Simulation summary

Within DFT (r2SCAN), Hf<sub>3</sub>Zr<sub>3</sub>GeSb<sub>2</sub> (space group P-62m) is found to have a hafnium electric field gradient (V<sub>zz</sub>) of 4.00 ×10²¹ V/m², a Hf-site field-gradient asymmetry parameter of 0.04, a Hf NQCC (absolute value) of 326 MHz, a highest ν<sub>NQR</sub>(Hf) of 69.9 MHz, a zirconium electric field gradient (V<sub>zz</sub>) of -5.75 ×10²¹ V/m² and a Zr-site field-gradient asymmetry parameter of 0.79. Within r2SCAN+rVV10, CrTiV<sub>2</sub>O<sub>10</sub> (space group P-4m2) is found to have an occupation n_2p per O atom of 4.7 and an oxygen 2p band centre (filled states only, valence band top at zero) of -2.59 eV. Within r2SCAN+rVV10 shifted to the HSE06 gap, BiMnSn<sub>2</sub>Te<sub>5</sub> (space group P2<sub>1</sub>) is found to have a calculated blueshift of the absorption onset from the bandgap of 0.35 eV, a photon energy at which the direct absorption coefficient reaches 10 μm⁻¹ of 0.77 eV, a direct-transition absorption coefficient α(589 nm) of 67 per μm and an ideal PCE at 0.5 μm absorber thickness (direct transitions only) of 0.2 %. Within r2SCAN+rVV10, C<sub>14</sub>H<sub>14</sub>Cl<sub>2</sub>N<sub>4</sub>O<sub>4</sub> (space group P2<sub>1</sub>/c) is found to have a ΔH<sub>f</sub> of -0.3 eV atom⁻¹. Within r2SCAN+rVV10 shifted to the HSE06 gap, Bi<sub>2</sub>Se<sub>2</sub>S (space group Immm) is found to have a real part of the refractive index for E ∥ a at 589 nm of 5.88, a n<sub>b</sub>(589 nm) of 6.23 and a n<sub>c</sub>(589 nm) of 4.64. Within r2SCAN with spin–orbit coupling, PbTiO3 (space group C2/m) is found to have a r2SCAN+SOC band gap of 2.61 eV. Within DFT (r2SCAN), La<sub>3</sub>Cu<sub>2</sub>Ga<sub>9</sub> (space group Immm) is found to have a R at λ = 450 nm of 60 %, a R at λ = 550 nm of 59 %, a R at λ = 633 nm of 61 % and a R at λ = 650 nm of 61 %. LuCd<sub>3</sub> (space group Cmcm) was studied in DFT (r2SCAN), where its ρλ along the worst axis equals 25.3 ×10⁻¹⁶ Ω m². Within DFT (r2SCAN), La4YMg3 (space group P4/mmm) (remark: metallic, and in good metals electrons carry most of the heat) is found to have a ratio of bulk modulus to shear modulus of 1.62, a v<sub>l</sub> of 3.66 km/s, a shear sound velocity of 2.13 km/s, an average sound speed v<sub>avg</sub> of 2.36 km/s, a Debye temperature θ<sub>D</sub> of 220 K and a κ<sub>L</sub>,min of 0.43 W m⁻¹ K⁻¹. NaCu<sub>2</sub>AsS<sub>4</sub> (space group I-42m) was studied in DFT (r2SCAN), where its energy above hull (E<sub>hull</sub>) equals 41 meV atom⁻¹, its cohesive energy (E<sub>coh</sub>) equals 3.42 eV atom⁻¹ and its calculated density equals 3.66 g/cm³. FeRh5In4 (space group P4/mmm) was studied in DFT (r2SCAN), where its occupation n_3d per Fe atom equals 6.3, its mean energy of the filled iron 3d states measured from the Fermi level equals -4.11 eV, its occupation n_4d per Rh atom equals 8.5, its mean energy of the filled rhodium 4d states measured from the Fermi level equals -2.59 eV, its occupation n_5s per In atom equals 1.0 and its mean energy of the filled indium 5s states measured from the Fermi level equals -6.98 eV. Within r2SCAN+rVV10, Nb<sub>2</sub>WSeS<sub>5</sub> (space group Cm) is found to have a selenium electric field gradient (V<sub>zz</sub>) of -7.97 ×10²¹ V/m² and a Se-site field-gradient asymmetry parameter of 0.84. Within r2SCAN shifted to the HSE06 gap, PON (space group Cc) is found to have a refractive index n at 11° from [100] (λ = 589 nm) of 1.73, a n<sub>b</sub>(589 nm) of 1.77 and a n(589 nm) at 48° from c of 1.86. Within r2SCAN+rVV10, KEu<sub>4</sub>S<sub>5</sub> (space group C2/m) is found to have a shortest Eu–S distance of 2.84 Å and a shortest K–S distance of 3.07 Å. TiVB<sub>4</sub> (space group P6/mmm) was studied in DFT (r2SCAN), where its imaginary dielectric function ε<sub>2</sub> (interband only) at 0.5 eV equals 25, its imaginary dielectric function ε<sub>2</sub> (interband only) at 0.75 eV equals 27, its imaginary dielectric function ε<sub>2</sub> (interband only) at 1 eV equals 33, its imaginary dielectric function ε<sub>2</sub> (interband only) at 1.25 eV equals 32, its imaginary dielectric function ε<sub>2</sub> (interband only) at 1.5 eV equals 24 and its imaginary dielectric function ε<sub>2</sub> (interband only) at 2 eV equals 18. Sr<sub>3</sub>Al<sub>4</sub> (space group Cmcm) was studied in DFT (r2SCAN), where its ε<sub>1</sub> at 633 nm equals -6.9 and its Im(ε) at 633 nm equals 17.